DFT results

| formula | case | method | result |
|---|---|---|---|
| surface-bound CH2CN on aluminum-terminated RuAl(100) | - | rev-vdW-DF2 | closest C(ads)–Al(surf) contact 2.06 Å; closest N(ads)–Al(surf) contact 1.91 Å; closest N(ads)–Ru(surf) contact 2.44 Å; maximum C–H bond distance in the adsorbate 1.10 Å; C-C bond length of the adsorbed species 1.42 Å; r(C–N) within the adsorbate 1.38 Å |
| HiPr-amd adsorbed on Al-terminated θ-CuAl2(001) | HiPr-amd: N,N'-diisopropylacetamidine | rev-vdW-DF2 | closest C(ads)–Al(surf) contact 2.07 Å; closest N(ads)–Al(surf) contact 1.99 Å; longest C–C bond in the adsorbed species 1.53 Å; maximum C–N bond distance in the adsorbate 1.58 Å |
| surface-bound CH3NCH on aluminum-terminated Al3Ta(110) | - | rev-vdW-DF2 | closest C(ads)–Al(surf) contact 2.04 Å; closest N(ads)–Al(surf) contact 1.99 Å; maximum C–H bond distance in the adsorbate 1.11 Å; maximum C–N bond distance in the adsorbate 1.46 Å |
| CH3CC adsorbed on Al/Ni-terminated NiAl(110) precovered with 12.8 Al per nm² | 0.94 nm² cell | rev-vdW-DF2 | closest C(ads)–Al(surf) contact 2.03 Å; longest C–C bond in the adsorbed species 1.51 Å; maximum C–H bond distance in the adsorbate 1.11 Å |